Calculated properties

Compound, Space group, Case, Method, Volume per atom [A^3/atom]
hexagonal LiRh, No. 187, -1% biaxial strain in the (0001) plane, r2SCAN, 12.9
monoclinic PtPdTe4, No. 14, +2.4% uniaxial strain along [001], PET-OMAD-S (machine-learned potential), 23.9